Crystal	Symmetry	System	Method	Remark	Normal traction Tn at rigid opening δ = 1.05 Å [GPa]	Normal traction Tn at rigid opening δ = 1.4 Å [GPa]	Normal traction Tn at rigid opening δ = 1.9 Å [GPa]	Normal traction Tn at rigid opening δ = 2.6 Å [GPa]	Normal traction Tn at rigid opening δ = 3.6 Å [GPa]
TaN	P-62m, no. 189	cleavage fracture on (10-10) planes, ε polymorph, d = 1.50 Å between the separated planes, top layer Ta and N on one side, Ta on the other	r2SCAN meta-GGA	r2SCAN probably overstates the clean faces' magnetism	37.4	21.5	8.27	3.61	1.46